DFT results

Within MACE-MPA-0 (machine-learned potential), Ga2ZrHf (space group I-4m2, #119) is found to have an atomic volume of 18.9 A^3/atom. Within PBEsol, WTaSi (space group P-62m, #189) is found to have an atomic volume of 15.2 A^3/atom.